We ran rev-vdW-DF2 on r²SCAN+rVV10 geometries on the reaction Si-H + NH3 → Si-NH2 + H2 of one molecule with one Si-H bond in hydrogenated amorphous silicon carbon nitride (SiCN:H) with 39 at.% H (model composition Si₃₆N₂₂C₂₈H₅₄) (at one 1.47 Å bond picked as typical, with the attacked Si bonded to 1 H and 3 N, and the leaving H to 1 Si) (remark: barely checked against measurements; the glass is a bond-switching model; probably about 0.2 eV too low, to judge by coupled cluster on molecules) and found that its transition state energy ETS (referenced to the free gas and pristine glass) is 1.71 eV and its activation barrier ΔE‡ referenced to the molecule's most stable precursor state at the bond is 2.16 eV.
We ran ωB97M-V//ωB97X-D3(BJ) on the gas-phase dissociation IrCp(thf)⁻ (in loosely held pieces) → Ir(thf) + Cp⁻ (thf: tetrahydrofuran) (remark: not checked against measurements; includes a large, rough spin-orbit shift; a ground state's spin is unsure) and found that its E_diss at 0 K is 1.97 eV.
We ran ωB97M-V//ωB97X-D3(BJ) on gaseous In(hmds) (name: (bis(trimethylsilyl)amido)indium) and found that its proportion of N 2p character in the vertically ionised molecular orbital is 32 %, its proportion of In 5s character in the vertically ionised molecular orbital is 32 %, its proportion of In 5p character in the vertically ionised molecular orbital is 16 %, its proportion of C 2p character in the vertically ionised molecular orbital is 9 % and its RMS radius of the vertically ionized orbital is 2.3 Å.
We ran PBEsol on r²SCAN geometries on interstitially incorporated Cu in amorphous NbN (relaxed from the largest voids, mean over sites) (remark: the same calculation in r2SCAN missed its lab check; a learned potential made the glass; the glass settled further at some sites; single hops understate the barrier to diffusion) and found that its min Em (single hop) is 2.34 eV and its dissolution energy at the saddle point of the lowest-barrier hop, relative to bulk Cu is 2.64 eV.
We ran r²SCAN+rVV10 on one H2 molecule on free-standing monolayer h-BN with a ten-atom hole (two fused rings) whose 8 rim atoms each carry one H (the relaxed defect's two sides differ, and one is called the upper, at the transition state for passing through) and found that its aperture expansion (mean in-plane nearest-neighbor displacement away from the guest) is 0.03 Å, its maximum atomic displacement in the sheet is 0.64 Å, its sheet deformation energy is 0.03 eV and its magnetic moment from the integrated net spin density is 0.00 μ_B.
When Alᵢ in β-silicon nitride (charge +3, no free-carrier scattering, 1e20 defects/cm³) is calculated with PBEsol (partly with r²SCAN force constants) + T-matrix and Boltzmann transport (remark: the same calculation in r2SCAN missed its lab check on dopants that give free carriers; the defect's scattering is probably a little low; this method makes the pure crystal's conductivity far too high), the in-plane (⊥ c) lattice thermal conductivity at 300 K is 69.4 W m⁻¹ K⁻¹ and the c-axis lattice thermal conductivity κL at 300 K is 142 W m⁻¹ K⁻¹.
We ran ωB97M-V//r²SCAN+rVV10 on the etch step HBr(g) → Br (on 2 Hf) + H (on 1 O) (HBr splitting its H-Br bond, starting over Hf and O) on clean m-HfO₂(001) (1.06 nm² cell) (remark: not checked against measurements; the surface is metastable, as it has a lower form) and found that its E(product) − E(separated reactants) is -1.73 eV.
We ran PBEsol + Kubo-Greenwood on randomly distributed C interstitials in scandium trialuminide (Pm3̄m) (5.8 per 100 lattice sites, atoms at rest, averaged over directions) (remark: not checked against measurements) and found that its residual (zero-temperature) resistivity is 70.9 μΩ·cm and its specific residual resistivity of the defects ρ0/c is 12 μΩ cm per % of sites.
When the noncentrosymmetric orthorhombic Pca2₁ polymorph of Hf₀.₇₅Zr₀.₂₅O₂ (stress-free, one quasi-random Hf24Zr8O64 cell, single domain, axis 1 the long one and 3 along the polarization as counted from fluorite) is calculated with PBEsol (remark: not checked against measurements), the stiffness coefficient C11 is 388 GPa, the stiffness coefficient C22 is 394 GPa, the stiffness coefficient C33 is 383 GPa, the stiffness coefficient C23 is 130 GPa, the stiffness coefficient C13 is 118 GPa and the stiffness coefficient C12 is 153 GPa.
When a structurally rearranged OH-functionalized amorphous InGaZnO₄ surface following OH-to-Cl ligand exchange at 1.7 nm⁻² (1.16 nm² cell) is calculated with HSE06//r²SCAN+rVV10 (remark: one patch of a glass that a learned potential made), the vacuum-level shift ΔE_vac from the unmodified surface, with the slab-interior potential as reference is 0.65 eV.
We ran ωB97M-V/SMD//B3LYP-D4 on the third transition state in the aqueous cleavage of the In-O bond of [In(OH)3-OSi(OH)3]⁻ (a cluster model of a silicate of In) by HF (3 further explicit waters, etchant at 1 mol/L, a path on which the metal first binds the new group; at this point: In-O breaks) and found that its In-O WBO (bond to leaving group) is 0.04, its partial charge on the central In from IAO population analysis is 1.64 e and its IAO partial charge of the leaving oxygen atom is -0.92 e.
We ran r²SCAN+rVV10 on wurtzite Al₀.₆₇Sc₀.₃₃N with 12.5% La on the cation sublattice (stress-free, one quasi-random Al26Sc16La6N48 cell) and found that its mass per unit volume is 4.003 g/cm3, its effective polar-mode frequency perpendicular to the c-axis is 509 cm⁻¹ and its effective polar phonon frequency parallel to c is 426 cm⁻¹.